First-principles data

* triclinic ZnFe(CO₃)₂ (space group P1̄, No. 2), at 600 K: r2SCAN+U median mean free path of heat carriers 5.5 nm, median phonon group velocity (heat-carrying modes) 3.2 km/s, median phonon scattering time for heat-carrying modes 1.6 ps
* triclinic Ca₃Mg₂Fe(CO₃)₆ (space group P1̄, No. 2), at 600 K: r2SCAN+U median mean free path of heat carriers 8.3 nm, median phonon group velocity (heat-carrying modes) 3.5 km/s, median phonon scattering time for heat-carrying modes 1.9 ps
* monoclinic lanthanum indium oxide (space group P2₁/m, No. 11), at 300 K: DFT (r2SCAN) median mean free path of heat carriers 45 nm, median phonon group velocity (heat-carrying modes) 2.7 km/s, median phonon scattering time for heat-carrying modes 16 ps
* orthorhombic SrPtO₃ (space group Cmcm, No. 63), at 600 K: DFT (r2SCAN) median mean free path of heat carriers 22 nm, median phonon group velocity (heat-carrying modes) 2.9 km/s, median phonon scattering time for heat-carrying modes 7.6 ps
* spinel germanium(IV) nitride, at 300 K: DFT (r2SCAN) median mean free path of heat carriers 270 nm, median phonon group velocity (heat-carrying modes) 5.3 km/s, median phonon scattering time for heat-carrying modes 45 ps
* orthorhombic cobalt(II) chromate (space group Cmcm, No. 63), at 300 K: r2SCAN+U median mean free path of heat carriers 29 nm, median phonon group velocity (heat-carrying modes) 3.1 km/s, median phonon scattering time for heat-carrying modes 8.9 ps
* tetragonal iron trigallide (space group P4₂/mnm, No. 136), at 600 K: DFT (r2SCAN) median mean free path of heat carriers 25 nm, median phonon group velocity (heat-carrying modes) 2.7 km/s, median phonon scattering time for heat-carrying modes 8.1 ps
* defect chalcopyrite CdGa2Se4 (space group I-4), at 600 K: r2SCAN+rVV10 median mean free path of heat carriers 42 nm, median phonon group velocity (heat-carrying modes) 1.9 km/s, median phonon scattering time for heat-carrying modes 18 ps
* cubic ordered InAs₀.₇₅P₀.₂₅ (space group P4̄3m, No. 215), at 600 K: r2SCAN+rVV10 median mean free path of heat carriers 250 nm, median phonon group velocity (heat-carrying modes) 2.2 km/s, median phonon scattering time for heat-carrying modes 120 ps
* triclinic PdCrF₆ (space group P1̄, No. 2), at 600 K: r2SCAN+U median mean free path of heat carriers 11 nm, median phonon group velocity (heat-carrying modes) 3.2 km/s, median phonon scattering time for heat-carrying modes 3.2 ps
* KSbO3 (space group Fd-3m), at 300 K: DFT (r2SCAN) median mean free path of heat carriers 8.6 nm, median phonon group velocity (heat-carrying modes) 2.7 km/s, median phonon scattering time for heat-carrying modes 2.8 ps
* VCoAs (space group Pnma), at 300 K: DFT (r2SCAN) median mean free path of heat carriers 37 nm, median phonon group velocity (heat-carrying modes) 3.2 km/s, median phonon scattering time for heat-carrying modes 11 ps